Calculated properties

harmonic transition-state theory on optB88-vdW//rev-vdW-DF2 run on the reaction CH3OH* → CH2OH* + H* on Mo(110) precovered with 10.7 F per nm², 1.12 nm² cell (remark: the same calculation in rev-vdW-DF2 missed its lab check on clean surfaces' barriers; the layer has a lower arrangement that the search missed; the barrier may be too high, as the path starts above the reactants' lowest state; counts from the reactant's rearranged layer; the top may be too high, as its layer is in a higher form than the reactant's; any barrier to entering the layer is left out) finished: base-10 logarithm of the reaction probability per incident gas molecule at 300 °C, if not blocked by the layer = -5.3
harmonic transition-state theory on RPBE//rev-vdW-DF2 run on reaction Ru(tmm)(CO)3* → Ru(CH2C(CH)CH2)(CO)3* + H* on Ru(0001) precovered with 7.5 H per nm², 1.59 nm² cell, tmm: trimethylenemethane (remark: may be too fast, as any rise to the separated fragments isn't counted) finished: base-10 logarithm of the reaction probability per incident gas molecule at 300 °C, if not blocked by the layer = -0.4